{"formula": "reaction Ti(CH3NCH2)(N(CH3)2)* → Ti(N(CH3)2)* + CH3NCH2* on Al-terminated Al3Ti(110)", "xc": "rev-vdW-DF2", "remark": "this method puts whole depositions too far uphill; the program warned about an electronic state", "reaction energy (each species adsorbed separately) [eV]": 1.25}
{"formula": "bare Ru(0001) slab", "case": "reaction TiCl4 → TiCl4* (between the inhibitors) at a full inhibitor layer of bis(dimethylamino)dimethylsilane (bound by SiMe2(NMe2)2 → SiC6H17N2* + ½ H2; 1.9 per nm²), 1.57 nm² cell", "xc": "optB88-vdW//r²SCAN+rVV10", "remark": "not checked against measurements; other bonds change too; the inhibitors move aside, over an unknown barrier", "reaction energy (from the separated reactants to the adsorbed products) [eV]": -2.02}
{"formula": "Si(111), with one H on each top Si atom", "case": "etch step (*Si)2SiH2 + H(g) → (*Si)SiH3 + *Si• (H• breaking the Si-Si back bond; once the site has reacted with 1 H2), 1.15 nm² cell", "xc": "HSE06-D3(BJ)//r²SCAN+rVV10 with a CCSD(T) cluster correction", "remark": "not checked against measurements", "reaction energy (from the separated reactants to the product) [eV]": -1.23}
{"formula": "the reaction HBr* → Br* + H* on Mo/N-terminated β-Mo2N(001)", "xc": "RPBE//rev-vdW-DF2", "remark": "not checked against measurements", "reaction energy (each species adsorbed separately) [eV]": -1.94}
{"formula": "the reaction AlF* → Al* + F* on Al/Co-terminated CoAl(110)", "xc": "rev-vdW-DF2", "remark": "this method puts whole depositions too far uphill", "reaction energy (each species adsorbed separately) [eV]": 1.36}
{"formula": "RhH(CO)₃(ads) → Rh(CO)₃(ads) + H(ads) on the Rh(111) surface", "xc": "optB88-vdW//rev-vdW-DF2", "remark": "this method puts whole depositions too far uphill", "reaction energy (each species adsorbed separately) [eV]": -0.31}
{"formula": "SiBr₃Cl* → SiBr₂Cl* + Br* on the Si-terminated tetragonal MoSi₂(112) surface", "xc": "RPBE//rev-vdW-DF2", "remark": "not checked against measurements", "reaction energy (each species adsorbed separately) [eV]": -1.51}
{"formula": "Langmuir–Hinshelwood step Si₂H₆* + Cl* → SiH₃SiH₂* + HCl* on the (110) surface of Mo precovered with 5.3 Cl per nm²", "case": "1.12 nm² cell", "xc": "rev-vdW-DF2", "remark": "not checked against measurements; an adsorbate has partly split; it may split as it lands; the layer rearranges into a higher form than its reference, and a lower one may exist; an adsorbed state may be short-lived", "reaction energy (each species adsorbed separately) [eV]": 1.95}
{"formula": "SiBrI(ads) → SiBr(ads) + I(ads) on C54-TiSi₂(131) (Si/Ti termination, a < b < c)", "xc": "RPBE//rev-vdW-DF2", "remark": "not checked against measurements; a bond is so stretched that an adsorbate may be little more than its pieces", "reaction energy (each species adsorbed separately) [eV]": 0.36}
{"formula": "the reaction AlI* → Al* + I* on Al-terminated γ-TiAl(110)", "xc": "optB88-vdW//rev-vdW-DF2", "remark": "this method puts whole depositions too far uphill", "reaction energy (each species adsorbed separately) [eV]": 0.74}
{"formula": "a-SiO₂ with an OH site density of 4.1 sites/nm²", "case": "reaction [C2H3O2]* + Ru(chd)(CO)3 → [C2H3O2]Ru(chd)(CO)2* + CO (Ru(chd)(CO)3 = tricarbonyl(1,3-cyclohexadiene)ruthenium) at a full inhibitor layer of acetic acid (bound by AcOH + OH* → C2H3O2* + H2O; 3.4 per nm²), 1.45 nm² cell", "xc": "ωB97M-V//r²SCAN+rVV10", "remark": "not checked against measurements; one patch of a glass that a learned potential made; the slab has a lower form", "reaction energy (from the separated reactants to the adsorbed products) [eV]": 0.32, "reaction energy (from the separated reactants to the separated products) [eV]": 0.62}
{"formula": "*AlClI₂ → *AlClI + *I on theta-CuAl₂(001) (Al-terminated)", "xc": "RPBE//rev-vdW-DF2", "remark": "this method puts whole depositions too far uphill", "reaction energy (each species adsorbed separately) [eV]": 0.05}
{"formula": "bare W(110)", "case": "reaction Mo(cht)(CO)3 → Mo(cht)(CO)2* + CO* (Mo(cht)(CO)3 = tricarbonyl(cycloheptatriene)molybdenum) at a full inhibitor layer of acetylacetone (enol) (bound by Hacac → C5H7O2* + ½ H2; 2.7 per nm²), 1.48 nm² cell", "xc": "r²SCAN+rVV10", "remark": "not checked against measurements; other bonds change too", "reaction energy (from the separated reactants to the adsorbed products) [eV]": -0.70}
{"formula": "the reaction Ir(MeCp)(chd)* + O* → Ir(cyclo[C(CH2)CHCHCHCH])(chd)* + OH* on Ir(211)", "case": "chd: 1,3-cyclohexadiene", "xc": "optB88-vdW//rev-vdW-DF2", "remark": "this method puts whole depositions too far uphill; a pose with a barely broken bond is lower", "reaction energy (each species adsorbed separately) [eV]": -0.74}
{"formula": "reaction of adsorbed Ta(CH₃O)₂ with adsorbed H to form adsorbed Ta(CH₃O) and adsorbed CH₃OH on the Si-terminated (101̄2) facet of TaSi₂", "xc": "rev-vdW-DF2", "remark": "this method puts whole depositions too far uphill", "reaction energy (each species adsorbed separately) [eV]": 0.99}
{"formula": "bare TiN(100)", "case": "reaction Ru(chd)(CO)3 → C9H7O3Ru* + H* (by C-H scission, with the H going to the surface's N; Ru(chd)(CO)3 = tricarbonyl(1,3-cyclohexadiene)ruthenium), 1.16 nm² cell", "xc": "optB88-vdW//r²SCAN+rVV10", "remark": "not checked against measurements", "reaction energy (from the separated reactants to the adsorbed products) [eV]": -0.20}